First-principles data

intermetallic NbNi₂Al (P6₃/mmc), Cd at the Al position (CdAl), 1 in 8 by DFT-PBEsol (remark: doubtful: the average over energy may be far from the value at the Fermi level itself, and can even change the other way) => N(E) within ~0.4 eV of EF 0.600 states/eV per atom
intermetallic Ta₁₀Nb₃ (P1̄) by DFT-r2SCAN => N(E) within ~0.4 eV of EF 1.285 states/eV per atom
SrPd4Ag (F-43m), Ca substituting for Sr, 1 in 4 by DFT-HSE06 => N(E) within ~0.4 eV of EF 0.457 states/eV per atom
intermetallic Sc₄Ag₂ZnAl (R3̄m) by SCAN+rVV10 => N(E) within ~0.4 eV of EF 0.753 states/eV per atom
Ba2Ag4SbAs3 (C222), Sn substituting for As (5-fold site), 1 in 9 by DFT-PBEsol => N(E) within ~0.4 eV of EF 0.344 states/eV per atom
titanium trialuminide (I4/mmm) by AM05 => N(E) within ~0.4 eV of EF 0.389 states/eV per atom
intermetallic MgPd₃Au₁₂ (P4/mmm), Cu at the Pd position (CuPd) (site 2 of 2), 1 in 6 by DFT-PBEsol => N(E) within ~0.4 eV of EF 0.328 states/eV per atom
intermetallic Mn₂Pt₆Ni (Fmmm) by HSEsol (remark: not the ground state) => N(E) within ~0.4 eV of EF 0.395 states/eV per atom, spin polarization near the Fermi level 0.82 %, maximum site-projected spin moment 4.148 μB
ScZr3O (Pm-3m), Ti substituting for Sc, 1 in 8 by DFT-HSE06 => N(E) within ~0.4 eV of EF 0.698 states/eV per atom
intermetallic Mo₃ScCo₈ (P1), close pair by DFT-r2SCAN (remark: doubtful) => N(E) within ~0.4 eV of EF 0.851 states/eV per atom, spin polarization near the Fermi level -0.24 %, total magnetization of the cell 9.72 μB, maximum site-projected spin moment 1.470 μB
intermetallic TiRhPdCu (Pmmm), neutral Ti vacancy (VTi), 32-atom cell by DFT-HSE06 => N(E) within ~0.4 eV of EF 0.264 states/eV per atom
LaCoAl6 (P4/mmm), Ga substituting for Al (5-fold site), 1 in 24 by DFT-r2SCAN => N(E) within ~0.4 eV of EF 0.378 states/eV per atom
ZrTi4Ir (C2/m) by HISS => N(E) within ~0.4 eV of EF 0.536 states/eV per atom
FePtNi2 (P4/mmm), neutral Fe vacancy, 32-atom cell by BEEF-vdW => N(E) within ~0.4 eV of EF 0.866 states/eV per atom, spin polarization near the Fermi level -52.80 %, total magnetization of the cell 35.2 μB, maximum site-projected spin moment 3.058 μB
Zr3Pt4Si4 (Immm), neutral Si-on-Zr antisite (13-fold site), 33-atom cell by DFT-PBEsol => N(E) within ~0.4 eV of EF 0.375 states/eV per atom
WMoSi₄C₆ (P3m1), neutral C vacancy (VC) (site 2 of 6), 48-atom cell by DFT-HSE06 => N(E) within ~0.4 eV of EF 0.242 states/eV per atom
La2Cu3Ga (Fmmm) by r2SCAN+D3(BJ)-ATM => N(E) within ~0.4 eV of EF 0.783 states/eV per atom
SrCu2SnSb2 (P-3m1) by DFT-r2SCAN => N(E) within ~0.4 eV of EF 0.179 states/eV per atom
aluminum titanium carbide Al₄Ti₃C₆ (R3̄m) by DFT-HSE06 => N(E) within ~0.4 eV of EF 0.108 states/eV per atom, Hill-averaged shear modulus GH 143.1 GPa, VRH-averaged elastic modulus E 351.3 GPa, single-crystal elastic constant C11 427.7 GPa, single-crystal elastic constant C12 153.4 GPa, single-crystal elastic constant C13 89.81 GPa
Ca2Rh2SiGeN2 (P21/m) by DFT-r2SCAN => N(E) within ~0.4 eV of EF 0.192 states/eV per atom
intermetallic Ti₄MnCu (P4/mmm), Zr at the Ti position (ZrTi) (13-fold site), 1 in 16 by DFT-PBEsol => N(E) within ~0.4 eV of EF 1.284 states/eV per atom
intermetallic SrCa₂Ir (Cmcm), neutral Ca-on-Sr antisite defect (CaSr), 24-atom cell by DFT (LDA) => N(E) within ~0.4 eV of EF 0.507 states/eV per atom
intermetallic Co₂CuAl₃ (P4/mmm), Cd at the Cu position (CdCu), 1 in 4 by DFT-r2SCAN => N(E) within ~0.4 eV of EF 0.417 states/eV per atom
yttrium nickel tin germanide Y₂Ni₄SnGe₃ (P4̄m2), neutral Ge-on-Ni antisite defect (GeNi) (site 2 of 3), 30-atom cell by DFT-PBEsol => N(E) within ~0.4 eV of EF 0.477 states/eV per atom
vanadium tantalum molybdenum sulfide V₂TaMoS₈ (P6̄m2), Cl at the S position (Cl_S) (site 4 of 4), 1 in 24 by rVV10 => N(E) within ~0.4 eV of EF 0.374 states/eV per atom, spin polarization near the Fermi level -28.98 %, total magnetization of the cell 5.5 μB, maximum site-projected spin moment 0.822 μB
calcium yttrium nickel arsenide CaYNi₂As₂ (P3̄m1), Sb at the As position (SbAs), 12.5% Sb by DFT-r2SCAN => N(E) within ~0.4 eV of EF 0.494 states/eV per atom
potarite (PdHg) (P4/mmm), Au substituting for Pd, 25% Au by LAK => N(E) within ~0.4 eV of EF 0.324 states/eV per atom
ZrTi2Pt9 (P4/mmm) by TM (remark: doubtful: the average over energy may be far from the value at the Fermi level itself, and can even change the other way) => N(E) within ~0.4 eV of EF 0.552 states/eV per atom
vanadium arsenide V₅As₃ (C2/c), Si at the As position (Si_As) (next to 2 As and 8 V), 1 in 12 by DFT (LDA) (remark: doubtful: the average over energy may be far from the value at the Fermi level itself, and can even change the other way) => N(E) within ~0.4 eV of EF 0.785 states/eV per atom
intermetallic Pd₅AuAg₂ (Pbam), neutral Au-on-Pd antisite defect (AuPd) (site 1 of 3), 32-atom cell by DFT-r2SCAN => N(E) within ~0.4 eV of EF 0.787 states/eV per atom
intermetallic Ta₄AlRh₁₁ (I4/mmm) by DFT-HSE06 => N(E) within ~0.4 eV of EF 0.323 states/eV per atom
barium copper arsenide BaCu₄As₂ (R3̄m), S at the As position (SAs), 1 in 8 by DFT-r2SCAN => N(E) within ~0.4 eV of EF 0.242 states/eV per atom